First-principles data

molybdenum diselenide (MoSe$_2$), 2D form
functional: WC
electron affinity χ: 3.7 eV

2H-PbI2 (space group P-3m1), sheet, 2 layers
functional: LDA
electron affinity χ: 4.0 eV

roquesite (copper indium sulfide), (110) facet, 7.9 Å film
functional: PBE+D3
electron affinity χ: 4.4 eV
experiment: CuInS2 (chalcopyrite, I-42d): electron affinity = 4.04 eV

aragonite-type lead carbonate, (001) facet, 17.1 Å film
functional: GGA-PBE
electron affinity χ: 2.6 eV

Ga3PAs2 (space group Imm2), (010) surface, 17.8 Å film
functional: GGA-PBEsol
electron affinity χ: 4.2 eV

ilmenite lithium niobate, (10$\bar{1}$1) facet, 8.7 Å film
functional: r2SCAN+D3(BJ)
electron affinity χ: 3.5 eV
experiment: LiNbO3 (R3c): electron affinity = 1.5 eV

sodium hydrosulfide (NaHS) (space group P2$_1$/m), (100) facet, 11.3 Å film
functional: GGA-PBEsol
electron affinity χ: 2.0 eV

PbSSnTe (space group R3m), (11$\bar{2}$0) facet, 4.4 Å film
functional: HSE06@PBE
electron affinity χ: 3.3 eV

SnO2 (space group P3221), (0001) surface, 6.4 Å film
functional: GGA-PBE
electron affinity χ: 6.6 eV
experiment: SnO2 (P42/mnm): electron affinity = 4.5 eV

w-boron nitride, (11$\bar{2}$0) facet, 12.8 Å film
functional: SCAN
electron affinity χ: 2.4 eV
experiment: BN (cubic, F-43m): electron affinity = -0.3 eV

3C-SiC (space group F-43m), (110) surface, 12.4 Å film, hydrogen-capped
functional: HSE
electron affinity χ: 2.9 eV

ordered Ge$_{0.5}$Si$_{0.5}$O$_2$ (space group Pmn2$_1$), (100) facet, 8.4 Å film
functional: rev-vdW-DF2
electron affinity χ: 6.0 eV

HO$_2$Sc (space group Cmc2$_1$), 2D form, 2 layers
functional: LDA
electron affinity χ: 1.3 eV

CsRbCu2O4 (space group Amm2), (010) surface, 10.2 Å film
functional: GGA-PBEsol
electron affinity χ: 3.0 eV

orthorhombic NaTaO3 (space group Pnma), (001) surface, 10.9 Å film
functional: HSE
electron affinity χ: 3.0 eV

strontium hydride (SrH$_2$), (111) surface slab, about 10 Å thick, with Br for the outermost H
functional: WC
electron affinity χ: 4.6 eV